Computed values

We ran PET-MAD-S 1.6+D3(BJ) (machine-learned potential) on HfS2 (Fd-3m) (+2% biaxial strain in the (111) plane) and found that its atomic volume is 23.3 Å³ per atom.